We ran DFT-LDA on a C atom occupying a P lattice site (C$_{P}$) (next to 1 Al, 2 B and 1 P) in AlBP$_{2}$ (C2/m) (substitution level 1/24) (remark: doubtful: it includes the strain energy of another functional's geometry) and found that its substitution energy is 1.97 eV.

We ran DFT (PBEsol) on F$_{4}$FeMg(100) surface (Cmmm) (t$_{film}$ = 6.7 Å) and found that its electron affinity is 5.53 eV.

We ran r2SCAN meta-GGA on a 2D slab of BrClGaNiS$_{2}$ and found that its density of states within about 0.4 eV of the Fermi level is 0.321 states/eV per atom, its largest spin moment on one atom is 0.176 μB and its energy of mixing from NiGaS2Br2 and NiGaS2Cl2 as such sheets is -1.651 meV/atom.

When a neutral vacant O site (Va$_{O}$) (4-fold site) in Ag$_{4}$CdO$_{4}$Sr (C2) (30-site supercell, all Δμ = 0 relative to the elemental phases) is calculated with DFT (PBE), the formation energy is 1.93 eV.

We ran DFT (PBE) on an As atom occupying a S lattice site (As$_{S}$) in α-manganese monosulfide (substitution level 1/16) (remark: not the ground state) and found that its density of states within about 0.4 eV of the Fermi level is 0.541 states/eV per atom, its spin polarisation near the Fermi level is -12.98 %, its net spin moment of the cell is 69.95 μB and its largest spin moment on one atom is 3.986 μB.

When Bi substituting for Mn in Rb2MnS2 (Ibam) (1 in 6) is calculated with PW91 (remark: not the ground state), the theoretical gap between filled and empty levels is 0.468 eV.

We ran DFT (PBE) on the (101) surface of CoNiSi4 (P4/mmm) (6.2 Å film) (remark: doubtful: the k-mesh, or the interpolation on it, may be too coarse) and found that its density of states within about 0.2 eV of the Fermi level is 0.229 states/eV per atom.

We ran DFT (PBEsol) on Fe$_{3}$Mn(11$\bar{2}$0) surface (P$\bar{6}$m2) (t$_{film}$ = 4.9 Å) (remark: doubtful: the cells may differ in a second way, such as a distortion that only some of them made, so their differences needn't come from the stated change) and found that its surface energy is 3.99 J/m².

We ran optB88-vdW on a neutral Sc-on-Y antisite defect (Sc$_{Y}$) in InN$_{4}$Sc$_{2}$Y (C2/m) (supercell size: 32 atoms) and found that its theoretical widest gap near the Fermi level is 0.978 eV and its theoretical gap between filled and empty levels is 0.978 eV.

We ran MACE-MPA-0 (machine-learned potential) on Al$_{4}$Cu$_{3}$ (C2/m) and found that its formation energy is -0.11 eV per atom.

When the (0001) surface of K3P (P63/mmc) (9.7 Å film) is calculated with PBE0@PBE, the electron affinity is 1.34 eV.

We ran DFT (PBEsol) on a neutral vacant Cr site (Va$_{Cr}$) in CrBO$_{3}$ (chromium(III) borate) (R$\bar{3}$c) (supercell size: 40 atoms) and found that its mean outward shift of the defect site's first shell of neighbours is 0.182 Å and its largest shift of a host atom is 0.213 Å.

When a P atom occupying a C lattice site (P$_{C}$) (site 3 of 6) in C$_{2}$HfSi (P3m1) (doped with 16.7% phosphorus) is calculated with r2SCAN meta-GGA (remark: doubtful), the net spin moment of the cell is 0.086 μB and the largest spin moment on one atom is 0.038 μB.

We ran DFT (PBE) on CaHf$_{4}$O$_{12}$SnZn$_{2}$ (Immm) and found that its mean electron effective mass is 0.76 electron masses.

We ran MACE-MPA-0 (machine-learned potential) on an As atom occupying a Se lattice site (As$_{Se}$) (site 3 of 4) in NbSe$_{8}$TaW$_{2}$ (Pmm2) (substitution level 1/16) (remark: doubtful: it includes the strain energy of another functional's geometry) and found that its substitution energy is 1.42 eV.

We ran r2SCAN+D3(BJ) on WMoTe4 (P21/m) (remark: doubtful: it includes the strain energy of another functional's geometry) and found that its formation energy is -0.19 eV per atom.